Crystal	Symmetry	Case	Method	Remark	Result
SnSiO4	Pmma, no. 51	-	LAK	doubtful	directionally averaged hole effective mass (harmonic mean) 1.711 m_e
TaAl	P4/mmm, no. 123	under uniaxial strain of -1% in the [001] direction	PBE	-	near-Fermi-level density of states (DOS, window half-width ≈ 0.2 eV) 0.390 states/eV per atom; strain energy per atom 1.048 meV atom⁻¹; uniaxial stress σ (positive in tension) -1.664 GPa
InCu7O4	C2/m, no. 12	(001) plane strained biaxially by -3%	PBEsol	-	mean atomic volume 13.7 Å3/atom
TaC	P63/mmc, no. 194	-	PBE	without LO-TO splitting	highest Γ-point phonon frequency 696 cm^-1
HfZrO4	I41/a, no. 88	-	HSE06@PBE	-	computed VBM–CBM gap 6.31 eV
Ge3Si	P3m1, no. 156	-	PBE+D3	-	mean atomic volume 22.7 Å3/atom
CaCr3V4O12	P-1, no. 2	-	r²SCAN	-	maximum spin magnetic moment on a single atom 3.570 μB
ScNb3	P2/m, no. 10	-	PET-OMat-S (machine-learned potential)	-	mean atomic volume 19.2 Å3/atom
Bi2RuFeO6	R3	+3% biaxial strain in the (0001) plane, other dimensions held	r²SCAN	-	near-Fermi-level density of states (DOS, window half-width ≈ 0.2 eV) 0.629 states/eV per atom; spin polarization near the Fermi level 1.77 %; maximum spin magnetic moment on a single atom 3.931 μB
Li2CdSnS4	Pmn21, no. 31	(001) plane strained biaxially by +3.6%	PBEsol	-	maximum distance from Li to its first-shell neighbors 2.526 Å; strain along the (001) plane normal -2.704 %
Ca2AgSn	Amm2, no. 38	-	LAK	doubtful: it includes the strain energy of another functional's geometry	E_f -0.36 eV per atom
Pr2NiCuAl2	Pm, no. 6	-	PBE	-	E_f -0.43 eV per atom
HfZrTi2O8	P-4m2, no. 115	(110) plane strained biaxially by -1.6%	PBEsol	-	wavenumber of the lowest-lying optical phonon at the Brillouin zone centre (negative if imaginary) -129.8 cm^-1; average high-frequency dielectric constant 5.520; static refractive index n(0) averaged over directions 2.349
CuCdZn2O4	Pm, no. 6	-	PBEsol	-	ρ 5.798 g/cm^3; mean nearest-neighbour (NN) spacing 1.965 Å; cell parameter a 5.627 Å; b-axis lattice constant 3.287 Å; unit-cell edge length c 5.752 Å; conventional unit-cell parameter β 93.74 °
ZnHgTe2	R3m, no. 160	(0001) plane strained biaxially by -2%	PBE	-	strain energy per atom 6.771 meV atom⁻¹; half-trace of the in-plane stress tensor (compression negative) -1.544 GPa
TiSSe	-	sheet, on the lattice of MoSSe	PBEsol	-	WF 5.67 eV